{"formula": "tetragonal calcium titanate perovskite", "case": "+1% (001) biaxial strain", "xc": "PBE", "strain energy per atom [meV atom⁻¹]": 2.010, "average in-plane stress (tensile positive) [GPa]": 2.858}
{"formula": "cadmoselite (cadmium selenide)", "case": "shear strain of +2.25% between the [112̄0] and [11̄00] directions", "xc": "bond-order (force field)", "strain energy per atom [meV atom⁻¹]": 0.886, "shearing stress (τ) [GPa]": 0.474}
{"formula": "YSc4InN6", "sg": "Cm", "case": "-1% biaxial strain in the (100) plane", "xc": "PBEsol", "strain energy per atom [meV atom⁻¹]": 3.164, "average in-plane stress (tensile positive) [GPa]": -4.159}
{"formula": "Ga3Al3NAs5", "sg": "Pm", "case": "+2.4% uniaxial strain along [001], other dimensions held", "xc": "PET-MAD-S 1.6 (machine-learned potential)", "strain energy per atom [meV atom⁻¹]": 5.376, "uniaxial stress σ (positive in tension) [GPa]": 3.509}